hydroxylated (0001) surface of α-Al2O3 with a bridging OH density of 15.3 nm⁻², C atom (in a molecule with no bond to the surface; bonded to 2 O and C) of intact adsorbed EtCOOH, adsorbed at an areal density of 0.73/nm² by HSE06 ΔSCF on r2SCAN+rVV10 geometries (remark: less sure, as electrons probably drifted into a level that the hole pulls down) -> C 1s core-level binding energy (CLBE, from the surface's pre-adsorption vacuum level, aligned to one measured peak) 293.71 eV
TMS-functionalized α-cristobalite SiO2(101) with 2.4 O-TMS and 2.4 OH per nm², C atom (in a molecule with no bond to the surface; bonded to 3 H and N; one of 4 alike) of intact adsorbed Hf(NEtMe)4, adsorbed at an areal density of 0.61/nm² by r2SCAN ΔSCF on r2SCAN+rVV10 geometries (remark: its lab check passed, but had no case like this; one of several forms of this termination) -> C 1s core-level binding energy (CLBE, from the surface's pre-adsorption vacuum level, aligned to one measured peak) 289.93 eV
clean β-Si3N4(0001) surface, C atom (bonded to F and 2 C, and to N of the surface) of intact adsorbed hexafluorobutadiene, adsorbed at an areal density of 0.67/nm² by HSE06 ΔSCF on r2SCAN+rVV10 geometries (remark: its lab check passed, but had no case like this; the surface is metastable, as it has a lower form; at best metastable, as a reacted form is lower) -> C 1s core-level binding energy (CLBE, from the surface's pre-adsorption vacuum level, aligned to one measured peak) 295.07 eV
a-HfO2 with F coverage of 6.7 nm⁻², C atom (bonded to 2 O) of intact adsorbed CO2, adsorbed at an areal density of 0.84/nm² by r2SCAN ΔSCF on r2SCAN+rVV10 geometries (remark: its lab check passed, but had no case like this; one small patch, and a learned potential made the glass; the surface is metastable, as it has a lower form; a bond of the surface opens; less sure, as electrons probably drifted into a level that the hole pulls down) -> C 1s core-level binding energy (CLBE, from the surface's pre-adsorption vacuum level, aligned to one measured peak) 297.02 eV